Mn3Sb2Te (Cmcm) was studied in DFT-r2SCAN, where its mean atomic volume equals 22.8 A^3/atom.

Within DFT-PBE, Zr3Os5Al (No. 166) is found to have a mean atomic volume of 16.9 A^3/atom.

B5SeS4 (No. 2) was studied in DFT-r2SCAN, where its r2SCAN high-frequency relative permittivity equals 5.72.

Tl3VO4 (I-43m) was studied in r2SCAN+rVV10, where its energy above the convex hull of competing phases equals 78 meV/atom.

ScIr2Si2 (No. 14) was studied in DFT-r2SCAN, where its volumetric mass density equals 10.88 g/cm³, its energy above the convex hull of competing phases equals 53 meV/atom, its cohesive energy (E_coh) equals 6.53 eV/atom and its density of states at the Fermi level equals 0.15 per eV per atom.

Nb4SiTe4 (No. 72) was studied in r2SCAN+rVV10, where its net magnetization equals 0.00 Bohr magnetons per atom.

Within r2SCAN+U, Pb2FeVO6 (Amm2) is found to have a volumetric mass density of 8.08 g/cm³.

Within HSEsol, Be7Se4S3 (No. 146) is found to have a net magnetization of 0.00 Bohr magnetons per atom.